First-principles data

- monoclinic Hf2Zr2RuRh3 [Cm, #8]: DFT-HSE06 (remark: doubtful: it includes the strain energy of another functional's geometry) ΔE relative to the Amm2 ordered structure (40% unlike pairs) 18.23 meV/atom